Rb2PdCl4 (space group P4/mmm)
functional: GGA-PBEsol
remark: doubtful
hole conductivity effective mass (directional harmonic mean): 4.830 m0

PtS (space group P4₂/m), uniaxial [110] strain of -1.5%
functional: PET-MAD-S 1.6 (machine-learned potential)
remark: without LO-TO splitting
top zone-centre optical mode: 439 cm^-1

WZrS2Se2 (space group P3m1), +1.6% biaxial strain in the (0001) plane, other dimensions held
functional: HSE06
theoretical energy band gap: 0.00 eV

Pb₂Sn₄Te₃Se₃ (space group C2/m)
functional: PET-OMAD-S (machine-learned potential)
bulk elastic modulus: 44 GPa

Sr₂Sc₂Si₂O (space group I4/mmm)
functional: r2SCAN-L
theoretical energy band gap: 0.00 eV

Al3NP2 (space group P3m1), at 5 GPa
functional: PET-MAD-S 1.6+D3(BJ) (machine-learned potential)
mean atomic volume: 15.9 Å³/atom

KAuO (space group I4/mmm)
functional: HSE06
mean atomic volume: 22.3 Å³/atom

RbK₂NaBr₄ (space group P2/m)
functional: HSE06
remark: without LO-TO splitting
top zone-centre optical mode: 141 cm^-1